First-principles data

compound & system & theory & remark & result \\
\hline
bare Al(110) following fluorine adsorption, 1.1 × 10¹⁴ cm⁻² F added & reaction 1/2 F2(g) → F(surface), cell area 0.90 nm² & RPBE//r²SCAN+rVV10 & r2SCAN+rVV10 missed its lab check & mean reaction energy (from zero up to this coverage) -4.16 eV \\
Si(111) with a full top-site H termination (one H per top Si atom) after adsorbing 5.2 HCl per nm² & reaction HCl(g) → HCl(surface, split or whole), cell area 1.15 nm² & HSE06//r²SCAN+rVV10 & r2SCAN+rVV10 missed its lab check on metals; a rebuilt layer, which a real surface needn't reach & mean reaction energy (from zero up to this coverage) -0.52 eV; mean reaction energy (from 3.5 per nm² up to this coverage) -0.61 eV \\
initially bare Ru(0001), after adsorbing 11.9 S per nm² & reaction 1/2 S2(g) → S(surface), 0.76 nm² cell & r²SCAN+rVV10 & this method missed its lab check; a rebuilt layer, which a real surface needn't reach & mean reaction energy (from zero up to this coverage) -2.46 eV; mean reaction energy (from 7.9 per nm² up to this coverage) -1.02 eV \\
HCl-modified GaN(0001) (1.9 HCl adsorbed per nm², top Ga initially 75% OH-capped and 25% H2O-capped) & reaction HCl(g) → HCl(surface, split or whole), cell area 1.05 nm² & rev-vdW-DF2//r²SCAN+rVV10 & not checked against measurements; a rebuilt layer, which a real surface needn't reach; the polar slab has an unscreened field; the starting surface has a lower form & mean reaction energy (from zero up to this coverage) -1.19 eV; mean reaction energy (from 1.0 per nm² up to this coverage) -1.05 eV \\